Computed values

1. MnLi2F4 (P4122): r²SCAN+U density ρ 3.16 g/cm3, E_hull (compound itself excluded from the hull) 34 meV/atom
2. GaNaTe2 (301) surface (I4/mcm): r²SCAN+rVV10 surface energy σ 0.4 J m⁻²
3. Ca2Zr7O16 (R-3): r2SCAN (remark: without LO-TO splitting) highest-frequency Γ mode without LO–TO splitting 785 cm^-1
4. SnSrTeO6 (P312): r2SCAN lattice thermal conductivity κ_a at 300 K from r2SCAN BTE calculations 9.95 W/m·K, component of the lattice thermal conductivity tensor along b at 300 K (DFT-r2SCAN, BTE) 9.95 W/m·K, r2SCAN BTE lattice thermal conductivity along c at 300 K 4.36 W/m·K, mean free path above which phonons carry half of the heat at 300 K (Boltzmann transport, r²SCAN) 36.5 nm, directionally averaged lattice thermal conductivity κ_l at 300 K for a monoisotopic composition (Peierls–Boltzmann equation, r2SCAN) 8.21 W/m·K, four-phonon scattering rate of heat-carrying phonons normalized to their total rate at 300 K (Boltzmann equation, r2SCAN functional) 5.1 %